Calculated properties

Q: What does r²SCAN with HSE06 band edges give for Ga on Sr's site in Sr2GaNbO6 (space group I4/m)?
A: The emission width at 300 K (hole capture at charge -1) is 0.74 eV.

Task: estimate the r²SCAN+rVV10 result for the (10-1) surface plane of monoclinic C5H3ClCuNS (space group No. 14) (outermost layer H, subsurface SCl, H and C, from the bulk band edges).
Answer: ionization potential 4.61 eV

Task: estimate the r²SCAN+rVV10 with HSE06 band edges result for N_Se in trigonal MoSeS (space group No. 164).
Answer: unpaired electrons (charge 0) 1 and unpaired electrons (charge -1) 0.00

Task: estimate the r²SCAN with HSE06 band edges result for interstitial P in α-Si3N4 (space group P31c) (remark: further charges may be stable).
Answer: unpaired electrons (charge +3) 0.00, unpaired electrons (charge +2) 1, unpaired electrons (charge +1) 0.00, unpaired electrons (charge 0) 1, unpaired electrons (charge -1) 0.00 and unpaired electrons (charge -3) 0.00

Q: What does r²SCAN with HSE06 band edges give for Sc_Hf in o-HfO2 (space group No. 29)?
A: The unpaired electrons (charge +1) is 0.00, the unpaired electrons (charge 0) is 1 and the unpaired electrons (charge -1) is 0.00.

Q: What does r²SCAN+rVV10 with HSE06 band edges give for Li_Sr in rhombohedral ordered Sr0.5Ca0.5Te0.5Se0.5 (space group No. 160) (remark: further charges may be stable)?
A: The transition level above valence band (0/-1) is 0.38 eV and the transition level below conduction band (0/-1) is 2.04 eV.

Q: What does r²SCAN with HSE06 band edges give for Cu_i in sulvanite Cu3NbS4 (space group No. 215)?
A: The transition level above valence band (+1/0) is 2.00 eV and the transition level below conduction band (+1/0) is 0.63 eV.

Q: What does r2SCAN meta-GGA give for the (001) surface plane of triclinic K2Cu3(SeO3)4 (space group No. 2) (outermost layer Se, subsurface 2 O, from the bulk band edges)?
A: The electron affinity is 4.93 eV.

Task: estimate the r²SCAN+rVV10 result for the (101) surface plane of tetragonal BaMnSbF (space group No. 129) (outermost layer Ba, subsurface MnF, from the bulk band edges).
Answer: electron affinity 1.61 eV

Task: estimate the r²SCAN with HSE06 band edges result for V_Y in orthorhombic CaY2S4 (space group No. 62) (site 4c at 0.39 0.25 0.92) (remark: further charges may be stable).
Answer: emission width at 300 K (electron capture at charge -2) 0.45 eV

Q: What does r2SCAN meta-GGA give for a random substitutional alloy of Zr0.625Hf0.375O2 (space group No. 14)?
A: The formation energy is -3.76 eV per atom.

Task: estimate the r²SCAN+rVV10 with HSE06 band edges result for interstitial Si in CdSiSb2 (space group I-42d).
Answer: unpaired electrons (charge +2) 0.00, unpaired electrons (charge 0) 0.00, unpaired electrons (charge -1) 1 and unpaired electrons (charge -2) 0.00